DFT results

We ran PBEsol+SOC on fluorite-type PtGa₂ and found that its superconducting energy gap is 0.29 meV, its relative width of the superconducting gap distribution is 18 %, its London penetration depth λL is 32 nm, its coherence length ξ is 460 nm, its γ (with electron-phonon mass enhancement) is 4.4 mJ/(K² mol of formula units) and its DOS at EF summed over both spin channels is 0.38 per eV per atom.

We ran r2SCAN on Nb7Ru (space group I4/mmm) and found that its superconducting energy gap is 0.20 meV, its relative width of the superconducting gap distribution is 36 %, its London penetration depth λL is 37 nm, its coherence length ξ is 410 nm, its γ (with electron-phonon mass enhancement) is 23 mJ/(K² mol of formula units) and its DOS at EF summed over both spin channels is 0.81 per eV per atom.

We ran r2SCAN on CaPd₂Si₂ (space group I4/mmm, No. 139) and found that its superconducting energy gap is 0.093 meV, its London penetration depth λL is 44 nm, its coherence length ξ is 960 nm, its γ (with electron-phonon mass enhancement) is 8.6 mJ/(K² mol of formula units), its DOS at EF summed over both spin channels is 0.50 per eV per atom and its intraband plasma frequency Ωp is 5.3 eV.

When IrIn₂ (space group Fddd, No. 70) is calculated with PBEsol+SOC, the superconducting energy gap is 0.33 meV, the relative width of the superconducting gap distribution is 36 %, the London penetration depth λL is 67 nm, the coherence length ξ is 170 nm, the γ (with electron-phonon mass enhancement) is 6.7 mJ/(K² mol of formula units) and the DOS at EF summed over both spin channels is 0.57 per eV per atom.

We ran r2SCAN on Lu2Cu2In (space group P4/mbm) and found that its superconducting energy gap is 0.064 meV, its London penetration depth λL is 53 nm, its coherence length ξ is 1100 nm, its γ (with electron-phonon mass enhancement) is 12 mJ/(K² mol of formula units), its DOS at EF summed over both spin channels is 0.69 per eV per atom and its intraband plasma frequency Ωp is 4.5 eV.

When MAX-phase Ta₂GaC is calculated with PBEsol+SOC, the superconducting energy gap is 0.070 meV, the London penetration depth λL is 49 nm, the coherence length ξ is 1100 nm, the γ (with electron-phonon mass enhancement) is 5.6 mJ/(K² mol of formula units), the DOS at EF summed over both spin channels is 0.42 per eV per atom and the intraband plasma frequency Ωp is 4.8 eV.